{"formula": "YLuSi2O7", "sg": "C2/m, monoclinic", "case": "-1.5% biaxial strain in the (100) plane", "xc": "r2SCAN+rVV10", "computed energy band gap [eV]": 5.4}